| compound | system | functional | remark | mean effective coordination number (ECoN) of Y | average length of the bonds formed by yttrium [Å] | average Bader charge on the yttrium atoms [e] | d_min(Y–H) [Å] | mean Δ(bond vector) far from dopants [Å] |
|---|---|---|---|---|---|---|---|---|
| substrate-free Hf0.5Zr0.5O2 film with a thickness of 6 cation layers, cut parallel to the (100) plane of the polar Pca21 crystal | polar axis c, Hf and Zr in alternate planes, 1×2 cell, bare, doped with 1 Y for Hf and 1 interstitial H per 51 Å² cell, dopants in the outermost cation layer at the face with the lower vacuum level before doping | r2SCAN+rVV10 | not checked against measurements; the doped film is only metastable | 4.2 | 2.183 | 2.24 | 3.01 | 0.00 |